First-principles data

compound, symmetry, case, method, result, experiment
rock-salt NaCl, Fm-3m, -, r²SCAN+rVV10, calculated minimum direct band gap 5.98 eV, band gap = 8.5 eV (NaCl type)
HfOSe, "P4/nmm, No. 129", -, DD-r²SCANH with spin-orbit coupling, calculated VBM–CBM gap 1.55 eV, -
AlSiTe, "R-3m, No. 166", -, r²SCAN+rVV10, cell volume per atom 27.1 A^3/atom, -
VRuRhZn, "P4/nmm, No. 129", -, r2SCAN, crystal density 10.03 g/cm3; energy relative to the most stable decomposition products -36 meV atom⁻¹; cohesive energy 4.94 eV/atom; density of states at the Fermi level 0.13 per eV per atom, -
Cu4S5, P63/mmc, -, r2SCAN, magnetic moment 0.00 μ_B/atom, -
Sb₂O₃, "Cmc2₁, No. 36", -, HSE06, calculated VBM–CBM gap 3.85 eV, "Sb2O3 (senarmontite, Fd-3m): band gap = 4.2 eV"
Tl₂WO₄, "P-3m1, No. 164", -, PBE, calculated minimum direct band gap 3.57 eV, -
CrPO4, Imma, -, r²SCAN+U+rVV10, maximum local moment m_max 2.44 Bohr magnetons; saturation magnetization 0.00 T; energy by which FM order is favored over the best competing order -8 meV per magnetic atom, "CrPO4 (β, CrVO4 type, Cmcm): ordered moment = 2.5 μB (for Cr, neutron diffraction)"
Li6Co3I14, P-1, -, r²SCAN+rVV10, magnetic moment 0.13 μ_B/atom, -
CsMnFeSe₃, "C2/m, No. 12", -, r²SCAN+rVV10, maximum local moment m_max 3.83 Bohr magnetons; saturation magnetization 0.00 T; energy by which FM order is favored over the best competing order -426.1 meV per magnetic atom, -
NiAl₃, "Cmcm, No. 63", -, PBE, magnetic moment 0.00 μ_B/atom, -
RbI, I4/mmm, -, PBE, magnetic moment 0.00 μ_B/atom, -
Cs₂LiRhI₆, "Fm-3m, No. 225", -, r2SCAN, E_f -1.08 eV/atom, -
Cs₃YF₆, "P-1, No. 2", -, r2SCAN, E_f -3.56 eV/atom, -
ZrBe₂Si₂, "P4/mmm, No. 123", non-spin-polarized, r2SCAN, cell volume per atom 13.5 A^3/atom, -
LaO(OH), P63mc, -, r²SCAN+rVV10, calculated minimum direct band gap 4.30 eV, -
La₃V₂N₇, "I4/mmm, No. 139", -, PBE, maximum local moment m_max 0.40 Bohr magnetons; saturation magnetization 0.00 T; magnitude of the spin polarisation P at the Fermi energy 0.0 %; energy by which FM order is favored over the best competing order -4 meV per magnetic atom, -
Heusler SmAu₂In, -, -, r2SCAN, E_f -0.78 eV/atom, -
ordered Na₀.₅Li₀.₅TaO₃, "Immm, No. 71", temperature: 800, "PET-MAD, by classical dynamics at 300 K", α_L(300 K) from MD with a universal MLIP 15.7 ppm/K, -
TiCr₂H₆, "Immm, No. 71", -, r2SCAN, crystal density 4.31 g/cm3; energy relative to the most stable decomposition products -1 meV atom⁻¹; cohesive energy 3.04 eV/atom; density of states at the Fermi level 0.28 per eV per atom, -
Ca₂TiReO₆, "P2₁/c, No. 14", -, r2SCAN, crystal density 5.95 g/cm3; cohesive energy 6.23 eV/atom, -
ReAlSi, "I4mm, No. 107", -, r2SCAN, compression modulus 224 GPa, -
AgAsO2, C2, -, r2SCAN, cell volume per atom 16.7 A^3/atom, -
CuVF₇, "P2₁/m, No. 11", -, r²SCAN+U, calculated VBM–CBM gap 0.24 eV, -